First-principles data

We ran r2SCAN meta-GGA on an O vacancy with added 2 F near the interface of Al2O3 on GaN(0001) (a-Al2O3/GaN(0001) Ga-face, interface 1, 0.8 Å into the a-Al2O3) (remark: one site in one model; not checked against measurements) and found that its binding energy (positive if bound) relative to 2 separate atoms of interstitial F 5.2 Å into the amorphous Al2O3 (Fermi level at the CBM of GaN) is 0.31 eV.